First-principles data

praseodymium arsenide (space group #123) / r2SCAN+rVV10 / E_form: -1.29 eV/atom; vs experiment: PrAs (NaCl structure, Fm-3m): formation enthalpy -73.4 kcal/mol, or -1.59 eV/atom
C18H28N4O2S2Si (space group P-1) / r2SCAN+rVV10 / E_form: -0.22 eV/atom
Ba3SbAs (space group #14) / r2SCAN+rVV10 / E_form: -1.30 eV/atom
Na3CeRh2S6 (space group #12) / DFT (r2SCAN) / E_form: -1.25 eV/atom
Co2ZrGa (space group #194) / DFT (r2SCAN) / E_form: -0.33 eV/atom
Na2ZnH4 (space group #62) / DFT (r2SCAN) / E_form: -0.23 eV/atom
C10H10Ag3N3O12S2 (space group #7) / r2SCAN+rVV10 / E_form: -0.49 eV/atom
MgZr2Zn2 (space group #65) / DFT (r2SCAN) / E_form: -0.21 eV/atom
BaAl4Te7 (space group #31) / r2SCAN+rVV10 / E_form: -0.81 eV/atom
C2H4O2 (space group Pna21) / r2SCAN+rVV10 / E_form: -0.69 eV/atom
RbSrPS4 (space group P21/m) / r2SCAN+rVV10 / E_form: -1.39 eV/atom
Tl3Pu2HfSe6 (space group #12) / r2SCAN+rVV10 / E_form: -1.29 eV/atom
CaY2Cu9 (space group #166) / DFT (r2SCAN) / E_form: -0.15 eV/atom
TlLa(CO3)2 (space group #15) / DFT (r2SCAN) / E_form: -2.08 eV/atom
ZrTa2Nb6 (space group #12) / DFT (r2SCAN) / E_form: 0.04 eV/atom
KRa2Cr2F11 (space group #139) / r2SCAN+U / E_form: -3.50 eV/atom
RhPtZn (space group Cm) / DFT (r2SCAN) / E_form: -0.34 eV/atom
CaAgIn (space group #189) / DFT (r2SCAN) / E_form: -0.44 eV/atom
Rb2CdInBr5 (space group #36) / r2SCAN+rVV10 / E_form: -1.35 eV/atom
AgBi2IrO6 (space group #146) / DFT (r2SCAN) / E_form: -0.91 eV/atom
Fe13Ga3 (space group Amm2) / DFT (r2SCAN) / E_form: -0.08 eV/atom
Ag2HfTe3 (space group #11) / r2SCAN+rVV10 / E_form: -0.47 eV/atom
Cs4Y3USe8 (space group #166) / r2SCAN+rVV10 / E_form: -1.93 eV/atom
Cs3RbV2Br9 (space group #12) / r2SCAN+U+rVV10 / E_form: -1.59 eV/atom